We ran G0W0 from r2SCAN (with r2SCAN's spin-orbit coupling added) on cubic CdO₂ and found that its calculated minimum direct band gap (G0W0+SOC) is 3.65 eV and its calculated energy difference between the lowest direct and fundamental quasiparticle gaps (G₀W₀ including spin–orbit coupling) is 0.04 eV. When trigonal PbNb₂O₆ [#147] is calculated with G0W0 from r2SCAN (with r2SCAN's spin-orbit coupling added), the calculated minimum direct band gap (G0W0+SOC) is 4.17 eV and the calculated energy difference between the lowest direct and fundamental quasiparticle gaps (G₀W₀ including spin–orbit coupling) is 0.21 eV. When trigonal In₄Nb₂O₇ [#164] is calculated with G0W0 from r2SCAN (with r2SCAN's spin-orbit coupling added), the calculated minimum direct band gap (G0W0+SOC) is 2.73 eV and the calculated energy difference between the lowest direct and fundamental quasiparticle gaps (G₀W₀ including spin–orbit coupling) is 0.93 eV. We ran G0W0 from r2SCAN (with r2SCAN's spin-orbit coupling added) on cubic ZrOS and found that its calculated minimum direct band gap (G0W0+SOC) is 4.45 eV and its calculated energy difference between the lowest direct and fundamental quasiparticle gaps (G₀W₀ including spin–orbit coupling) is 0.70 eV. We ran G0W0 from r2SCAN (with r2SCAN's spin-orbit coupling added) on BaIn4I6 [I4/mmm] and found that its calculated minimum direct band gap (G0W0+SOC) is 3.04 eV and its calculated energy difference between the lowest direct and fundamental quasiparticle gaps (G₀W₀ including spin–orbit coupling) is 0.28 eV. We ran G0W0 from r2SCAN (with r2SCAN's spin-orbit coupling added) on calcite-type GaBO₃ [#167] and found that its calculated minimum direct band gap (G0W0+SOC) is 7.26 eV and its calculated energy difference between the lowest direct and fundamental quasiparticle gaps (G₀W₀ including spin–orbit coupling) is 0.00 eV. When orthorhombic Cs₂P₂Se₆ [#71] is calculated with G0W0 from r2SCAN (with r2SCAN's spin-orbit coupling added), the calculated minimum direct band gap (G0W0+SOC) is 2.48 eV and the calculated energy difference between the lowest direct and fundamental quasiparticle gaps (G₀W₀ including spin–orbit coupling) is 0.00 eV. We ran G0W0 from r2SCAN (with r2SCAN's spin-orbit coupling added) on trigonal Ca₂Sn₂S₃I₂ [#164] and found that its calculated minimum direct band gap (G0W0+SOC) is 1.50 eV and its calculated energy difference between the lowest direct and fundamental quasiparticle gaps (G₀W₀ including spin–orbit coupling) is 0.00 eV. We ran G0W0 from r2SCAN (with r2SCAN's spin-orbit coupling added) on tetragonal Na₂InAlTe₄ [#121] and found that its calculated minimum direct band gap (G0W0+SOC) is 2.20 eV and its calculated energy difference between the lowest direct and fundamental quasiparticle gaps (G₀W₀ including spin–orbit coupling) is 0.17 eV. When orthorhombic K₂ZnO₂ [#72] is calculated with G0W0 from r2SCAN (with r2SCAN's spin-orbit coupling added), the calculated minimum direct band gap (G0W0+SOC) is 4.61 eV and the calculated energy difference between the lowest direct and fundamental quasiparticle gaps (G₀W₀ including spin–orbit coupling) is 0.00 eV. We ran G0W0 from r2SCAN (with r2SCAN's spin-orbit coupling added) on monoclinic Rb₂MgGeS₄ [#5] and found that its calculated minimum direct band gap (G0W0+SOC) is 4.99 eV and its calculated energy difference between the lowest direct and fundamental quasiparticle gaps (G₀W₀ including spin–orbit coupling) is 0.02 eV. When tetragonal Cd₅Te₄Cl₂ [#115] is calculated with G0W0 from r2SCAN (with r2SCAN's spin-orbit coupling added), the calculated minimum direct band gap (G0W0+SOC) is 1.69 eV and the calculated energy difference between the lowest direct and fundamental quasiparticle gaps (G₀W₀ including spin–orbit coupling) is 0.01 eV. We ran G0W0 from r2SCAN (with r2SCAN's spin-orbit coupling added) on rhombohedral Ca₂SbCl [#166] and found that its calculated minimum direct band gap (G0W0+SOC) is 1.68 eV and its calculated energy difference between the lowest direct and fundamental quasiparticle gaps (G₀W₀ including spin–orbit coupling) is 0.00 eV. When Bi(NH2)S [Immm] is calculated with G0W0 from r2SCAN (with r2SCAN's spin-orbit coupling added), the calculated minimum direct band gap (G0W0+SOC) is 1.19 eV and the calculated energy difference between the lowest direct and fundamental quasiparticle gaps (G₀W₀ including spin–orbit coupling) is 0.00 eV. We ran G0W0 from r2SCAN on ScOF [Pmn21] and found that its calculated minimum direct band gap (G0W0+SOC) is 7.56 eV and its calculated energy difference between the lowest direct and fundamental quasiparticle gaps (G₀W₀ including spin–orbit coupling) is 0.00 eV. We ran G0W0 from r2SCAN (with r2SCAN's spin-orbit coupling added) on trigonal CaZn₂As₂ [#164] and found that its calculated minimum direct band gap (G0W0+SOC) is 1.34 eV and its calculated energy difference between the lowest direct and fundamental quasiparticle gaps (G₀W₀ including spin–orbit coupling) is 0.00 eV. We ran G0W0 from r2SCAN (with r2SCAN's spin-orbit coupling added) on triclinic GaAsP₂O₈ [#1] and found that its calculated minimum direct band gap (G0W0+SOC) is 7.39 eV and its calculated energy difference between the lowest direct and fundamental quasiparticle gaps (G₀W₀ including spin–orbit coupling) is 0.03 eV. We ran G0W0 from r2SCAN (with r2SCAN's spin-orbit coupling added) on PbF2 [P-62m] and found that its calculated minimum direct band gap (G0W0+SOC) is 5.14 eV and its calculated energy difference between the lowest direct and fundamental quasiparticle gaps (G₀W₀ including spin–orbit coupling) is 0.06 eV. When tetragonal BaAu₂O₄ [#88] is calculated with G0W0 from r2SCAN (with r2SCAN's spin-orbit coupling added), the calculated minimum direct band gap (G0W0+SOC) is 3.11 eV and the calculated energy difference between the lowest direct and fundamental quasiparticle gaps (G₀W₀ including spin–orbit coupling) is 0.02 eV. We ran G0W0 from r2SCAN (with r2SCAN's spin-orbit coupling added) on triclinic Tl₅(HPO₃)(PO₄) [#1] and found that its calculated minimum direct band gap (G0W0+SOC) is 4.43 eV and its calculated energy difference between the lowest direct and fundamental quasiparticle gaps (G₀W₀ including spin–orbit coupling) is 0.16 eV. When orthorhombic AsTe₂O₆F [#31] is calculated with G0W0 from r2SCAN (with r2SCAN's spin-orbit coupling added), the calculated minimum direct band gap (G0W0+SOC) is 5.15 eV and the calculated energy difference between the lowest direct and fundamental quasiparticle gaps (G₀W₀ including spin–orbit coupling) is 0.00 eV. We ran G0W0 from r2SCAN (with r2SCAN's spin-orbit coupling added) on monoclinic Tl₂I₃Br [#12] and found that its calculated minimum direct band gap (G0W0+SOC) is 2.55 eV and its calculated energy difference between the lowest direct and fundamental quasiparticle gaps (G₀W₀ including spin–orbit coupling) is 0.25 eV. When demicheleite-(Cl) (BiSCl) [#62] is calculated with G0W0 from r2SCAN (with r2SCAN's spin-orbit coupling added), the calculated minimum direct band gap (G0W0+SOC) is 2.25 eV and the calculated energy difference between the lowest direct and fundamental quasiparticle gaps (G₀W₀ including spin–orbit coupling) is 0.09 eV. We ran G0W0 from r2SCAN (with r2SCAN's spin-orbit coupling added) on KAuS5 [Ibam] and found that its calculated minimum direct band gap (G0W0+SOC) is 3.08 eV and its calculated energy difference between the lowest direct and fundamental quasiparticle gaps (G₀W₀ including spin–orbit coupling) is 0.04 eV.